Calculated properties

Task: estimate the DFT-LDA result for the (110) IrRh4 surface (space group I4/m) (4.2 Å thick) (remark: doubtful: it includes the strain energy of another functional's geometry).
Answer: surface energy 3.50 J/m²

Q: What does GGA-PBEsol give for the (11-20) PdPtGe surface (space group P3m1) (6.1 Å thick)?
A: The surface energy is 1.55 J/m².

Q: What does GGA-PBEsol give for the (110) MgPdAu6 surface (space group Fmmm) (9.3 Å thick)?
A: The surface energy is 1.08 J/m².

Task: estimate the PET-OMAD-S (machine-learned potential) result for the (11-20) Pb4CdSTe4 surface (space group R-3m) (4.4 Å thick).
Answer: surface energy 0.20 J/m²